Calculated properties

formula, space group, case, functional, remark, result
h-boron nitride, P63/mmc, Pb_B defect, HSE06, -, "d_min(Pb–N), q = +1 1.98 Å; lead displacement from the lattice site in the +1 charge state 1.16 Å; d_min(Pb–N), q = 0 2.07 Å; lead displacement from the lattice site in the 0 charge state 1.00 Å; d_min(Pb–N), q = -1 2.12 Å; lead displacement from the lattice site in the -1 charge state 0.99 Å"
perovskite modification of BaSnO3, -, "(001) film at +1% biaxial strain, space group Fmmm, pseudocubic axes a ≤ b", LDA, the same calculation in r2SCAN+rVV10 missed its lab check; its symmetry isn't settled; r2SCAN+rVV10 missed a lab check of how strain shifts anatase's soft mode, soft-mode frequency along the a axis 129 1/cm; frequency of the soft mode polarized along b 126 1/cm; soft-mode frequency ωs in the c direction 127 1/cm; a-axis soft-mode contribution normalized to the a-axis ionic dielectric constant 0.36; b-axis soft-mode contribution normalized to the b-axis ionic dielectric constant 0.38; proportion of the ionic dielectric response along c arising from the soft phonon 0.39
an N vacancy near the interface of Si3N4 on the polar faces of GaN, -, "3.7 Å into the amorphous Si3N4 from interface 1, the Ga face, (0001), of GaN against Si3N4, at a site bonded to 3 Si", HSE06, one site in one model; the defect moves or rebonds away from this site; includes a wider rearrangement of the stack; not converged with the cell's size; this method missed its lab check, "disproportionation energy U_eff for 2 D^q → D^(q+1) + D^(q−1), q = 0 -0.57 eV"
amorphous ZrO2 sandwiched between two Pt(111) electrodes, -, model's 5 Pt atoms bonded to nine Pt in the electrode in a stack, PBEsol on r²SCAN geometries, atoms' shifts narrowly missed their lab check; one small model of the interface, "avg. Pt 4f ΔBE (initial state, vs. electrode-interior avg.) -0.40 eV; lower end of the range of initial-state Pt 4f XPS shifts relative to the mean line within the electrode -0.45 eV; maximum initial-state contribution to the Pt 4f binding-energy shift, measured from the mean line inside the electrode -0.34 eV"
butanal adsorbed on bare Cu2O(111), -, "coverage 0.81 per nm², intact", RPBE-D3//r²SCAN+rVV10, -, adsorbate binding energy Eb (more negative = stronger binding) -1.20 eV
gas-phase reaction ZnCl(OtBu) → Zn(OtBu) + Cl, -, -, ωB97M(2)//PBE0-D3(BJ), -, bond-breaking enthalpy at 298 K 437.6 kJ mol⁻¹
alpha-alumina, R-3c, "H_i-Vac_Al associate, in its lowest form at each charge", HSE06, not checked against measurements, "relaxation volume for q = -2, EF at the VBM 4.4 Å3; ΔV_rel (q = -2, EF = EC) -12.0 Å3; formation energy shift per percent of tensile biaxial (001) strain, q = -2, at EF = EV -237 meV/%; strain sensitivity of the defect formation energy under [100] uniaxial tensile stress, signed minimum over orientations (q = -2, Fermi level at VBM) -101 meV/%; max ∂E_form/∂ε for [100] uniaxial stress, tension positive, maximum taken over orientations, charge state q = -2, εF = VBM -55 meV/%"
α-cristobalite SiO2(101) surface with 4.9 single silanol groups per nm², -, "C atom (in C4H13N2Si; bonded to 3 H and N; one of 4 alike) of the adsorbed product of the step O-H* + SiH(NMe2)3 → O-SiH(NMe2)2* + HNMe2, coverage 0.61 per nm²", HSE06 ΔSCF on r²SCAN+rVV10 geometries, "its lab check passed, but had no case like this; the product may have lower forms", "C 1s BE (vs. E_vac of the adsorbate-free surface, one-point calibration to experiment) 291.23 eV"
a (001) superlattice of rutile TiO2 and ZrO2, -, "2 and 2 cation planes in turn, stress-free, space group I-4, the ideal rutile cell's axes a ≤ b, single domain at 0 K and fixed strain", PBEsol, the same calculation in r2SCAN+rVV10 missed its lab check; undoped rutile TiO2 comes out much too soft, "out-of-plane dielectric constant between fields of ±1 MV/cm 63.2; induced polarization P_ind (1 MV/cm, E ⊥ layers) 5.51 μC cm⁻²; stored energy density U at 1 MV/cm along the stacking direction 2.74 J/cm³"
zinc-blende AlAs, F-43m, "interstitial O, with the pure elements as reservoirs", rev-vdW-DF2 with HSE06 band edges, a lower state may be missing; not checked against measurements, defect formation energy at mid-gap -1.78 eV; most stable charge state with the Fermi level at midgap -2 e
a free-standing (011) film of 6 cation layers cut from monoclinic (P21/c) HfO2, -, bare, one-shot HSE06 on r²SCAN+rVV10 orbitals and geometries, not checked against measurements, surface energy σ (mean of both faces) 1.6 J/m2; relative energy with the bulk monoclinic (P21/c) phase set to zero 623.9 meV per cation
SiCl-covered Si-terminated TaSi2(10-12), -, 1.53 nm² cell, RPBE//rev-vdW-DF2, not checked against measurements, "E_f/adsorbate (mean) at 0.7 per nm², gas references SiH4, HCl and H2 -1.06 eV; E_f/adsorbate (mean) at 2.6 per nm², gas references SiH4, HCl and H2 -1.10 eV; E_f/adsorbate (mean) at 3.9 per nm², gas references SiH4, HCl and H2 -1.09 eV; E_f/adsorbate (mean) at 7.9 per nm², gas references SiH4, HCl and H2 -0.71 eV; E_f/adsorbate (mean) at 8.5 per nm², gas references SiH4, HCl and H2 -0.60 eV; E_f/adsorbate (mean) at 11.8 per nm², gas references SiH4, HCl and H2 -0.11 eV"
Y substituting for Hf at the 180° domain wall on (110) in ferroelectric orthorhombic (Pca2_1) Hf0.5Zr0.5O2, -, "with the tetragonal pattern reversed and the polar layers in register, cations ordered in planes that alternate along c, charge -1, defect at (0, 0, 0) of the non-polar parent's cell, one defect per 74 Å² of wall, wall moving with oxygen crossing the cation plane", r²SCAN on r²SCAN+rVV10 geometries, not checked against measurements; depends on the cell's width, intrinsic domain-wall motion barrier (no defect) for the same wall area 0.262 eV
HCN_ads → CH_ads + N_ads on silicon-terminated NiSi2(111), -, -, RPBE//rev-vdW-DF2, "only an estimate, as no saddle converged", "ETS − EIS, with the adsorbed reactant as initial state 2.24 eV; energy of the activated complex relative to the reactant in the gas phase 1.90 eV"
IGZO (InGaZnO4), P2/m, "Sn_In defect, Ga and Zn ordered in rows, charge +1, on the In site with 6 O at 2.17 to 2.23 Å, atom: In with 6 O at 2.15 to 2.21 Å, 3.3 Å from the defect", r²SCAN ΔSCF, "such values missed their lab check, which had only other elements", "indium 3d core-electron binding energy minus its value at the same site in the defect-free lattice 0.43 eV; In 3d core-level binding energy shift relative to the average over In sites in the perfect crystal 0.41 eV; initial-state term of ΔEB(In 3d) (defective minus perfect crystal, same site) 0.43 eV; final-state contribution to the In 3d core-level shift relative to the same site in the perfect crystal 0.00 eV"
vacancy of Pb paired with a vacancy of O at the 180° domain wall on (100) in tetragonal PbTiO3, -, "with a and b clamped to SrTiO3, charge 0, defect at (0, 0, 0) and (-0.5, -0.5, 0) of the non-polar parent's cell, one defect per 65 Å² of wall", r²SCAN+rVV10, not checked against measurements; the defect partly reverses its neighbours, "binding energy between defect and domain wall, Eb > 0 for attraction 0.429 eV; magnitude of the defect energy difference between the two domains 0.001 eV"
clean Ru(0001), -, "reaction HfCp(NMe2)3 → C11H22HfN3* + H* (by C-H scission; HfCp(NMe2)3 = (cyclopentadienyl)tris(dimethylamido)hafnium) at a full inhibitor layer of HCOOH (bound by HCOOH → CHO2* + ½ H2; 7.6 per nm²), 1.57 nm² cell, gas at 10 Pa", transition-state theory on rev-vdW-DF2//r²SCAN+rVV10, "not checked against measurements; an unconfirmed saddle; the inhibitors move aside, over an unknown barrier; with estimated vibrations", "Arrhenius activation energy Ea with the adsorbed state as initial state, T = 250 °C 1.00 eV; log10 of the rate constant from the adsorbed state in s⁻¹ at 250 °C -1.3; base-10 logarithm of the reactive sticking coefficient, 250 °C -12.9"
tetragonal (P42/nmc) ZrO2 doped with 6.25 at.% Ge (cation basis), -, "clamped to the polar phase's (111) plane at +1% biaxial strain, in its own lowest orientation, one quasi-random Zr30Ge2O64 cell", r²SCAN, not checked against measurements, mean high-frequency relative permittivity 4.98
amorphous In-Ga-Zn-O (In:Ga:Zn = 3:1:2), -, "Zn atom (bonded to 4 O at 1.95 to 2.08 Å), defect-free, quenched sample 7", r²SCAN, "such values missed their lab check; a learned potential made the glass; the sign means little, as η is near 1", ⁶⁷Zn quadrupole coupling C_Q (eQV_zz/h) 12.0 MHz; asymmetry parameter of the nuclear quadrupole interaction 0.98
gaseous tin tetrafluoride (SnF4), -, "Sn atom (bonded to 4 F), isolated molecule", r²SCAN ΔSCF on r²SCAN+rVV10 geometries, -, core-level Sn 3d5/2 binding-energy shift (relative to Sn bonded to 4 C in gaseous SnMe4) 4.84 eV; initial-state part of the Sn 3d5/2 shift (relative to Sn bonded to 4 C in gaseous SnMe4) 3.40 eV; final-state (screening) part of the Sn 3d5/2 shift (relative to Sn bonded to 4 C in gaseous SnMe4) 1.44 eV
wurtzite AlN doped with 27.1% Sc on the cation sites, -, "(0001) film at +1% biaxial strain, one quasi-random Al35Sc13N48 cell", r²SCAN, not checked against measurements, "low-frequency dielectric constant for E ⊥ c, clamped cell 9.32; static relative permittivity εr along c at constant strain 12.74"
N vacancy with added F near the interface of Al2O3 on GaN(0001), -, "1.5 Å into the GaN from interface 1, the Ga face, (0001), of GaN against Al2O3", HSE06, one site in one model, "spin-only total magnetic moment of the supercell, charge state +2 0.00 μ_B; nearest-neighbour distance of the F atom (F–Ga), q = +2 2.061 Å; intrinsic atomic orbital charge, F atom, q = +2 -0.45 e"
otherwise H-covered 4H-SiC(11-20), -, "reaction Br* + H* → HBr(g) (recombinative desorption) at two bonded surface atoms (Si-Br and C-H), 1.07 nm² cell", r²SCAN+rVV10, the saddle may be that of another motion, zero-point correction to the activation barrier -0.15 eV
H2O_ads → OH_ads + H_ads on silicon-terminated CoSi2(111), -, -, rev-vdW-DF2, this method missed its lab check, "ETS − EIS, with the adsorbed reactant as initial state 0.38 eV; energy of the activated complex relative to the reactant in the gas phase 0.03 eV"
CN adsorbed on Cu(111), -, 0.9 nm² cell, r²SCAN+rVV10//rev-vdW-DF2, the surface itself rearranges, "E_f/adsorbate (mean) at 7.8 per nm², gas references CH4, NH3 and H2 3.09 eV"
greenockite (cadmium sulfide), -, W_Cd defect, DD-RSH-CAM, -, free-to-bound emission linewidth at room temperature (hole capture in charge state +1) 0.43 eV
"amorphous Si2N2O surface terminated with 1.7 NH2, 3.4 OH and 3.4 NH groups per nm²", -, "reaction O-H* + AsH3 → O-AsH2* + H2, 1.18 nm² cell, gas at 10 Pa", transition-state theory on ωB97M-V//r²SCAN+rVV10, r2SCAN+rVV10 missed its lab check on sticking probabilities; its edge-sharing tetrahedra may be unusually reactive; one patch of a glass that a learned potential made; the slab has a lower form; with estimated vibrations, log10 of the rate constant from the adsorbed state in s⁻¹ at 250 °C -13.7
the gas-phase dissociative electron attachment e⁻ + GaCl2(OMe) → GaCl(OMe) + Cl⁻, -, -, ωB97M-V//ωB97X-D3(BJ), not checked against measurements, thermodynamic threshold energy at 0 K 0.61 eV
gas-phase dissociative ionization e⁻ + TiCpMe2 → TiMe2 + Cp⁺ + 2 e⁻, -, -, B2GP-PLYP-D3(BJ)//ωB97X-D3(BJ), not checked against measurements, thermodynamic threshold energy at 0 K 12.45 eV
zirconium diboride (ZrB2), P6/mmm, "Co_B defect, rich limits set by the pure elements or spontaneous vacancies, ignoring other compounds", RPBE on r²SCAN geometries, not checked against measurements; may not be converged with the cell's size, "Co impurity formation energy in the Zr-rich limit, referenced to bulk Co 1.32 eV; Co impurity formation energy in the B-rich limit, referenced to bulk Co 2.81 eV"
amorphous Si3N4 surface with 4.3 NH2 nm⁻² and 4.3 NH nm⁻², -, "tetrakis(dimethylamido)hafnium adsorbed on a full inhibitor layer of 1,2,4-triazole (bound by triazole + NH2* → C2H2N3* + NH3; 3.4 per nm²), 1.16 nm² cell", transition-state theory on HSE06-D3(BJ)//r²SCAN+rVV10, not checked against measurements; one patch of a glass that a learned potential made; the slab has a lower form; with estimated vibrations, log10 of the molecular desorption rate constant in s⁻¹ at 150 °C 11.0
elementary step IrF6* + * → IrF5* + F* on Ir(111), -, -, harmonic transition-state theory on optB88-vdW//rev-vdW-DF2, the same calculation in rev-vdW-DF2 missed its lab check on barriers, "log10 kf(200 °C) in s⁻¹ 10.5; log10 kf(300 °C) in s⁻¹ 10.8; log10 kf(400 °C) in s⁻¹ 11.1; log10(k_rev/s⁻¹) at 300 °C, per site at unit coverages 4.5; log₁₀ of the surface reaction probability per collision from the gas phase at 300 °C 0.0"